{"compound": "NiCo2Rh3", "space_group": "#155", "method": "PBEsol", "net moment [μB per atom]": 1.02}
{"compound": "CuCo", "space_group": "#123", "method": "PBEsol", "net moment [μB per atom]": 0.83}